At the PBEsol level, the band of the Si-H stretch of SiH bonded to Ge and two Si (one mode per cell) at the reacting site after the step SiH2Cl* → SiH* + HCl(g) (at two bonded surface atoms (Ge-SiH2Cl and Ge-H)) on otherwise H-covered Si(110) (1.3 nm² cell) (remark: the product may have lower forms) shows a mean length of the stretching bonds of 1.509 Å.
At the r2SCAN+rVV10 level, the band of the O-H stretch of OH bonded to Hf (the higher in wavenumber of 2 such; one mode per cell) at the reacting site after the step Hf-O-H* + SiH3(NiPr2) → Hf-O-SiH3* + HNiPr2 (earlier: HfCl4 binds at O-H and loses Cl as HCl, then H2O replaces the grafted group's Cl with OH, releasing HCl (three times)) on (101)-oriented alpha-cristobalite SiO₂ with 4.9 Q3 Si-OH surface sites per nm² (A_cell = 1.6 nm²) (remark: the product may have lower forms) shows a mean length of the stretching bonds of 0.959 Å and a Cartesian force constant between the bond's two atoms (along the bond) of 51.2 eV/Å².